BiF₃ + F⁺ + 2e⁻ channel in the electron ionization of gas-phase BiF₄
functional: B2GP-PLYP-D3(BJ)//ωB97X-D3(BJ)
remark: not checked against measurements
thermochemical threshold E_th(0 K): 18.25 eV

aqueous cleavage of the Sn-O bond of Sn(OH)3-OIn(OH)2(H2O) (a cluster model of an oxide of In, Ga, Zn or Sn, such as IGZO or ITO) by HF, 3 additional explicit H₂O, etchant at 1 mol L⁻¹, path starting with binding of the new group at the metal center
functional: ωB97M-V/SMD//B3LYP-D4
remark: this method missed its lab check; the change with temperature is unreliable; the metal has fewer neighbors than in many solids, so may react far more easily than its film; the metal may hold too few waters; ωB97M-V's barriers on metals are below measured ones; forms with a further bridge, which can be much lower, were left out
Gibbs energy of activation at 80 °C taken as the largest increase from the reactants or any preceding minimum: 53.5 kJ/mol
log10(k_Eyring/s⁻¹) per bond at 80 °C with 1 mol/L etchant: 4.9

[HfF₆]²⁻(aq), octahedral, S = 0
functional: ωB97M-V/SMD//B3LYP-D4 with no outer waters
smallest Wiberg bond order among the Hf–F bonds: 0.58
maximum Hf–F Wiberg bond index: 0.59

a-HfO₂ slab with 6.7 surface OH per nm², reaction O-H* + HfCp(NMe2)3 → O-Hf(C5H5)(NMe2)2* + HNMe2 (HfCp(NMe2)3 = (cyclopentadienyl)tris(dimethylamido)hafnium), supercell area of 1.19 nm²
functional: HSE06-D3(BJ)//r2SCAN+rVV10
remark: r2SCAN+rVV10 missed its lab check on barriers; a lower path may exist; includes a rearrangement of the surface; one patch of a glass that a learned potential made
barrier height measured from the adsorbed state: 0.04 eV

second transition state in the aqueous cleavage of the Si-N bond of Si(OH)2-NH in the ring Si(OH)2NH(SiH2NH)2 (a cluster model of silicon nitride) by OH⁻, 3 further explicit waters, etchant at 1 mol/L, associative path; at this point: Si-N breaks and 2 H transfers
functional: B3LYP-D4/C-PCM
interatomic distance r(Si-N) for the bond to the departing group: 1.964 angstrom
imaginary frequency (absolute value): 1084 cm⁻¹

am-InGaZnO₄, Zn atom (bonded to 4 O; 3.52 Å from the defect) at an O vacancy holding one H (charge +1; as H on metal; the missing O was bonded to 1 In, 1 Ga and 1 Zn; nearest metals Ga at 2.0 Å, Zn at 2.0 Å, In at 2.5 Å, Zn at 3.2 Å and In at 3.4 Å)
functional: LAK on r2SCAN geometries
remark: such values missed their lab check; a learned potential made the glass
⁶⁷Zn C_Q: 26.6 MHz

fluorinated α-Al₂O₃ (0001) surface with an F coverage of 15.3 nm⁻², reaction Al(dmae)* + F* + Hdmae(g) → Al(dmae)2* + HF(g) (dmae = 2-dimethylaminoethoxide) at a top Al atom (originally bonded to 3 O and 3 F), cell area 1.37 nm²
functional: r2SCAN+rVV10
remark: not checked against measurements; a state may be metastable
reaction energy of ligand uptake: 0.53 eV

cubic Nb (space group Im3̄m, No. 229), tensile loading in the [110] direction, uniaxial stress state
functional: r²SCAN
tensile modulus at low strain: 41 GPa